Calculated properties

free pair of neutral silicon and calcium atoms, lowest-lying state found, central collision (b = 0), energy in the centre-of-mass frame
functional: scalar-relativistic ωB97M-V
remark: not checked against measurements
distance of closest approach (at 1 eV): 2.090 Å
distance of closest approach (at 3 eV): 1.840 Å
distance of closest approach (at 10 eV): 1.505 Å
distance of closest approach (at 30 eV): 1.229 Å
distance of closest approach (at 100 eV): 0.950 Å
distance of closest approach (at 300 eV): 0.665 Å